DFT results

compound; symmetry; system; theory; ionization energy [eV]
tungsten(IV) sulfide; -; 2D sheet; hybrid DFT (HSE06); 6.16
MgZn₄Te₅(11-20) surface; R3m; 4.3 Å thick; WC; 5.52
InI; Cmcm; (010) surface, 18.6 Å film; DFT (r2SCAN); 4.86
HfZrSn₂N₄Cl₄; -; 2D sheet; BLYP; 7.03